First-principles data

[r2SCAN+rVV10] oxygen adatom on aluminum (110): distance to the nearest Al atom (at its lowest site) = 1.81 Å, height above the clean surface's outermost atom (at its lowest site) = 0.43 Å, Bader charge (at its lowest site) = -1.84 e, magnitude of its Hirshfeld spin moment (at its lowest site) = 0.00 μB